Calculated properties

With r2SCAN+rVV10, we obtain for a C atom (bonded to 2 O and C, and to O of the surface) of intact adsorbed CF3COOH on hydroxyl-covered monoclinic ZrO2(-111) with a bridging OH density of 4.5 × 10¹⁴ cm⁻² (coverage 0.75 per nm²) (remark: at best metastable, as a reacted form is lower; a bond of the surface opens) a shortest C-O bond distance of 1.34 Å, a longest C-O bond distance of 1.43 Å, a C–C bond length of 1.55 Å, an adsorbate–surface C–O bond length of 1.40 Å and a perpendicular height above the outermost heavy atom of the adsorbate-free substrate of 0.6 Å.